{"formula": "bare Cu2O(111) surface", "case": "ordered monolayer of the sulfonic acid C10H5F17O3S (R-SO3H → RSO3* + H*, R = 1H,1H,2H,2H-perfluorodecyl, H* on a surface anion), 2.15 molecules per nm², 2 per cell", "xc": "rev-vdW-DF2", "remark": "this kind of calculation missed its lab check; a non-stoichiometric surface may be more stable; includes a rearrangement of the surface", "coating thickness t (highest atom of the surface before coating to highest atom of the monolayer, H ignored) [Å]": 10.2}